HSE06 predicts that Sr3Mg4Y (P4/mmm) has a lowest optical phonon at the zone centre (negative if imaginary) of 52.79 cm⁻¹.